compound & case & theory & mean density of states in a window of roughly ±0.2 eV centred on E$_{F}$ [states/eV per atom] \\
\hline
TiN(001) & 19.1 Å thick film & LDA & 0.415 \\